- amorphous InGaZnO4 (cooled at 3 K/ps), O atom (neighbours Ga at 1.81 Å (which has 5 O), Ga at 1.83 Å (3 O), In at 2.17 Å (5 O); 3.46 Å from the defect) at an O vacancy holding one H (charge -1; as H on metal; the missing O was bonded to 3 Ga; nearest metals Ga at 1.7 Å, Ga at 2.0 Å, Ga at 2.2 Å, Ga at 3.0 Å and Zn at 3.3 Å): LAK on r2SCAN geometries (remark: such values missed their lab check; a learned potential made the glass; metals trap two of the electrons, and in HSE06 such forms are almost never as stable as charge +1) ¹⁷O NMR quadrupolar coupling parameter C_Q 3.69 MHz, electric-field-gradient (EFG) asymmetry η 0.60
- amorphous In-Ga-Zn oxide (In:Ga:Zn = 1:4:1), O atom (bonded to 1 In, 1 Ga and 1 Zn; 2.78 Å from the defect) at an O vacancy holding one H (charge -1; as H on metal; the missing O was bonded to 1 In and 2 Ga; nearest metals In at 1.8 Å, Ga at 1.8 Å, Ga at 2.4 Å, Ga at 3.2 Å and Ga at 3.3 Å): LAK on r2SCAN geometries (remark: such values missed their lab check; a learned potential made the glass; metals trap two of the electrons, and in HSE06 such forms are almost never as stable as charge +1) ¹⁷O NMR quadrupolar coupling parameter C_Q 5.49 MHz
- amorphous In-Ga-Zn-O (In:Ga:Zn = 5:1:3), O atom (bonded to 2 In and 2 Zn; 3.25 Å from the defect) at an O vacancy holding one H (charge +1; as H on metal; the missing O was bonded to 1 In, 1 Ga and 1 Zn; nearest metals Ga at 1.7 Å, Zn at 1.8 Å, In at 2.3 Å, Zn at 3.4 Å and In at 3.5 Å): LAK on r2SCAN geometries (remark: such values missed their lab check; a learned potential made the glass) ¹⁷O NMR quadrupolar coupling parameter C_Q -1.42 MHz
- a-InZnO (In:Zn = 1:2), O atom (bonded to 1 In and 2 Zn; 1.42 Å from the defect) at interstitial H (charge +1; as a hydroxyl; nearest metals Zn at 2.4 Å, Zn at 2.4 Å, Zn at 2.5 Å, Zn at 2.6 Å and In at 2.6 Å): HSE06 on r2SCAN geometries (remark: such values missed their lab check; a learned potential made the glass) ¹⁷O NMR quadrupolar coupling parameter C_Q 2.59 MHz
- amorphous In-Ga-Zn-O (In:Ga:Zn = 1:3:6), O atom (bonded to 1 Ga and 3 Zn; 3.43 Å from the defect) at interstitial H (charge -1; as a hydroxyl; nearest metals Ga at 2.3 Å, Zn at 2.3 Å, Zn at 2.6 Å, Zn at 2.7 Å and Zn at 2.8 Å): r²SCAN (remark: such values missed their lab check; a learned potential made the glass; metals trap two of the electrons, and in HSE06 such forms are almost never as stable as charge +1) ¹⁷O NMR quadrupolar coupling parameter C_Q 2.53 MHz, electric-field-gradient (EFG) asymmetry η 0.49
- amorphous In-Zn oxide (In:Zn = 1:5), O atom (bonded to 4 Zn; 3.06 Å from the defect) (the lower in coupling of 2 such) at an O vacancy holding one H (charge -1; as H on metal; the missing O was bonded to 2 In and 2 Zn; nearest metals Zn at 1.8 Å, Zn at 2.0 Å, In at 2.3 Å, In at 2.7 Å and Zn at 3.4 Å): HSE06 on r2SCAN geometries (remark: such values missed their lab check; a learned potential made the glass; it may ionize in a larger cell; metals trap two of the electrons, and in HSE06 such forms are almost never as stable as charge +1) ¹⁷O NMR quadrupolar coupling parameter C_Q -2.15 MHz
- a-GaZnO (Ga:Zn = 1:5), O atom (bonded to 1 Ga and 3 Zn; to 1 Ga and 2 Zn without the defect; 2.50 Å from the defect) at an O vacancy holding two H (charge +2; as one H on metal and a hydroxyl; the missing O was bonded to 1 Ga and 3 Zn; nearest metals Ga at 1.7 Å, Zn at 2.1 Å, Zn at 2.1 Å, Zn at 2.3 Å and Zn at 3.4 Å): LAK on r2SCAN geometries (remark: such values missed their lab check; a learned potential made the glass) ¹⁷O NMR quadrupolar coupling parameter C_Q -3.18 MHz
- a-InGaO (In:Ga = 2:1), O atom (bonded to 2 In and 2 Ga; 3.85 Å from the defect) at interstitial H (charge -1; as H on metal; nearest metals In at 1.8 Å, In at 2.0 Å, In at 3.0 Å, In at 3.4 Å and Ga at 3.5 Å): r²SCAN (remark: such values missed their lab check; a learned potential made the glass; usually not the lowest form at this charge; includes a lasting rearrangement of the glass) ¹⁷O NMR quadrupolar coupling parameter C_Q -2.08 MHz, electric-field-gradient (EFG) asymmetry η 0.42
- a-InGaO (In:Ga = 3:1), O atom (bonded to 3 In; 3.56 Å from the defect) at interstitial H (charge -1; as H on metal; nearest metals In at 1.8 Å, In at 2.0 Å, Ga at 2.9 Å, In at 3.1 Å and In at 3.3 Å): HSE06 on r2SCAN geometries (remark: such values missed their lab check; a learned potential made the glass; usually not the lowest form at this charge) ¹⁷O NMR quadrupolar coupling parameter C_Q 6.17 MHz
- amorphous In-Ga-Zn-O (In:Ga:Zn = 3:2:1), O atom (bonded to 3 In; 2.36 Å from the defect) at interstitial H (charge -1; as a hydroxyl; nearest metals Ga at 2.4 Å, In at 2.5 Å, In at 2.8 Å, In at 3.0 Å and In at 3.6 Å): LAK on r2SCAN geometries (remark: such values missed their lab check; a learned potential made the glass; it may ionize in a larger cell; metals trap two of the electrons, and in HSE06 such forms are almost never as stable as charge +1) ¹⁷O NMR quadrupolar coupling parameter C_Q 4.57 MHz
- a-InZnO (In:Zn = 2:1), O atom (bonded to 2 In and 2 Zn; 3.80 Å from the defect) at an O vacancy (charge +2; the missing O was bonded to 3 In and 1 Zn; nearest metals In at 2.3 Å, Zn at 2.4 Å, In at 2.7 Å, In at 2.8 Å and In at 3.0 Å): r²SCAN (remark: such values missed their lab check; a learned potential made the glass; includes a lasting rearrangement of the glass) ¹⁷O NMR quadrupolar coupling parameter C_Q 2.74 MHz, electric-field-gradient (EFG) asymmetry η 0.76
- amorphous In-Ga-Zn-O (In:Ga:Zn = 2:3:1), O atom (bonded to 2 In, 1 Ga and 1 Zn; 3.13 Å from the defect) at interstitial H (charge +1; as a hydroxyl; nearest metals Ga at 2.4 Å, Ga at 2.5 Å, Ga at 3.2 Å, Ga at 3.2 Å and In at 3.5 Å): r²SCAN (remark: such values missed their lab check; a learned potential made the glass; includes a lasting rearrangement of the glass) ¹⁷O NMR quadrupolar coupling parameter C_Q -3.16 MHz, electric-field-gradient (EFG) asymmetry η 0.33